formula, space group, system, method, remark, result
BaCa₄Te₅, "C2/m, monoclinic", -, hybrid DFT (HSE06), -, separation of the closest pair of atoms 3.164 angstrom
Sr₂HfAlO₆, "Fm3̄m, cubic", "V_Hf×, pure-element reservoirs, 40-atom supercell", vdW-DF, doubtful: it includes the strain energy of another functional's geometry, energy of formation 16.34 eV
Ni₅O₈(100) surface, "C2/m, monoclinic", t_film = 9.0 Å, vdW-DF2, not the ground state; doubtful: it includes the strain energy of another functional's geometry, E_surf 0.83 J m⁻²
Sn₂TeSe₆, "C2/m, monoclinic", "isolated sheet, 2-layer stack", r2SCAN+rVV10, -, conduction band minimum below the vacuum level 5.10 eV
BeAg₂GeTe₄, "Fmm2, orthorhombic", -, DFT-PBEsol, -, lattice parameter a 8.387 angstrom; lattice constant b 8.366 angstrom; c-axis lattice parameter 12.79 angstrom; mass per unit volume 5.979 g/cm³; avg. NN distance r_NN 2.551 angstrom; average bond length from Ge to its 4 closest atoms 2.668 angstrom
TaIrCo₄, "F4̄3m, cubic", "Zn_Co, sublattice concentration 1/16", DFT-PBEsol, -, N(E) within ~0.4 eV of E_F 1.289 states/eV per atom; spin polarisation of the electronic states near the Fermi level -44.34 %; total spin moment m_s of the cell 18.48 μ_B; largest atomic spin magnetic moment 1.299 μ_B
Ge₂SSe, "P2₁/c, monoclinic", -, DFT (LDA), doubtful: it includes the strain energy of another functional's geometry, enthalpy of formation -0.28 eV atom⁻¹
Sn₆SiO₈, "F4̄3m, cubic", -, hybrid DFT (HSE06), -, theoretical widest gap in the density of states around E_F 2.219 eV; theoretical E_LUMO − E_HOMO 2.219 eV
SrCo₃Ge₂, "P6/mmm, hexagonal", "Al_Ge, sublattice concentration 1/12", r2SCAN-L, doubtful: it includes the strain energy of another functional's geometry, substitutional energy 0.22 eV
LaLu₃Al₄O₁₂, "Im3̄m, cubic", -, HISS, -, average electron effective mass 0.45 m₀
Mg₂Cd₃S₃Te₂, "Cm, monoclinic", "V_Te× (next to 1 Cd and 3 Mg), pure-element reservoirs, 30-atom supercell", hybrid DFT (HSE06), doubtful: it includes the strain energy of another functional's geometry, energy of formation 3.31 eV
GeSi₁₅, "Pmm2, orthorhombic", "V_Si× (site 4 of 11), Si-rich limit, 32-atom supercell", hybrid DFT (HSE06), doubtful: it includes the strain energy of another functional's geometry, energy of formation 3.96 eV
ZrAuCu(112̄0) surface, "P6̄m2, hexagonal", t_film = 6.7 Å, DFT (r2SCAN), -, E_surf 1.92 J m⁻²
Hf4C2AsTe, P-6m2, -, HSE12s, -, N(E) within ~0.2 eV of E_F 0.246 states/eV per atom
W₃Ga, "Pm3̄n, cubic", -, DFT (LDA), -, N(E) within ~0.4 eV of E_F 0.399 states/eV per atom
K₅LiSbAs, "R3m, rhombohedral", -, optB86b-vdW, -, mixing enthalpy with respect to R3̄m K₅LiSb₂ and R3̄m K₅LiAs₂ 3.002 meV/atom
Li₃Ba₂NbN₄(001) surface, "C2/c, monoclinic", t_film = 4.8 Å, optB88-vdW, -, conduction band minimum below the vacuum level 1.43 eV
Rh₂CuAl₃, "P4/mmm, tetragonal", -, HISS, -, N(E) within ~0.2 eV of E_F 0.169 states/eV per atom
Ag2HgSnSe4, Pmn21, "V substituting for Sn, 1 in 4", hybrid DFT (HSE06), -, theoretical widest gap in the density of states around E_F 0.962 eV; theoretical E_LUMO − E_HOMO 0.962 eV; total spin moment m_s of the cell 0.998 μ_B; largest atomic spin magnetic moment 1.217 μ_B
ScZn₂BiO₆, "R3, rhombohedral", "Au_Zn (site 2 of 2), sublattice concentration 1/8", DFT (r2SCAN), -, lattice parameter a 5.363 angstrom; c-axis lattice parameter 14.30 angstrom; average distance from the dopant site to its 3 nearest neighbors 2.199 angstrom; relative change in volume per atom 1.784 %
LaPd₄Ge₂(001) surface, "P4₂/mnm, tetragonal", t_film = 3.9 Å, DFT (r2SCAN), doubtful, N(E) within ~0.2 eV of E_F 0.878 states/eV per atom
TaRu, -, "(010) film, about 10 Å thick, with Co for the outermost Ru", DFT (r2SCAN), -, N(E) within ~0.2 eV of E_F 0.594 states/eV per atom; spin polarisation of the electronic states near the Fermi level -6.95 %; largest atomic spin magnetic moment 1.559 μ_B
MnFe₅Ni₄(110) surface, "P4mm, tetragonal", t_film = 3.4 Å, DFT-PBEsol, -, theoretical band gap 0.00 eV
TaRuCo, "P6₃/mmc, hexagonal", -, MACE-MPA-0 (machine-learned potential), -, elastic stiffness constant C44 115.2 GPa; Hill-averaged Poisson ratio 0.319; longitudinal wave speed c_L in a polycrystal 5.875 km/s; aggregate shear-wave velocity V_S 3.029 km/s; Debye temperature (elastic) 418.3 K
HfNb2Si2, P4/mbm, "(101) surface, 10.8 Å film", r2SCAN+SOC, -, N(E) within ~0.2 eV of E_F 0.514 states/eV per atom
Ba₅Sr₃Ca₂Zn₂, "Imm2, orthorhombic", -, PET-OMat-S (machine-learned potential), -, aggregate shear-wave velocity V_S 1.509 km/s; Debye temperature (elastic) 137.3 K
La₄FeNiO₈, "C2/m, monoclinic", -, N12, doubtful: it includes the strain energy of another functional's geometry, enthalpy of formation -2.64 eV atom⁻¹
ScPt₅Sb, "P4/mmm, tetragonal", -, HSEsol, "doubtful: the average over energy may be far from the value at the Fermi level itself, and can even change the other way", N(E) within ~0.4 eV of E_F 0.138 states/eV per atom
CaPdIn₂(001) surface, "Cmcm, orthorhombic", t_film = 7.7 Å, vdW-DF2, doubtful, N(E) within ~0.2 eV of E_F 0.670 states/eV per atom
rock-salt AmP(110) surface, -, t_film = 10.0 Å, hybrid DFT (HSE06), -, vacuum work function 3.37 eV
Y₈Si₃Te₃Se, "R3̄m, rhombohedral", "Hᵢ×, pure-element reservoirs, 30-atom supercell", rev-vdW-DF2, doubtful: it includes the strain energy of another functional's geometry, energy of formation -0.63 eV
ScNi2Ge2, I4/mmm, "(100) surface, 3.9 Å film", DFT-PBEsol, -, E_surf 1.55 J m⁻²